First-principles data

Formula; Symmetry; Functional; Remark; Enthalpy of mixing ΔH_mix from the I4/mmm end members Ta3Te2 and Ta3S2 [meV per atom]
Ta6Te3S; Amm2; SevenNet-l3i5 (machine-learned potential); doubtful: it includes the strain energy of another functional's geometry; -2.834